Calculated properties

Mg₂Cu₂AgZn₅ intermetallic (space group P4/mbm, tetragonal) by r2SCAN -> resistivity times mean free path along worst axis 13.9 ×10⁻¹⁶ Ω m²
TaRh₂Pt₄ intermetallic (space group C2/m, monoclinic) by r2SCAN -> resistivity times mean free path along worst axis 15.0 ×10⁻¹⁶ Ω m²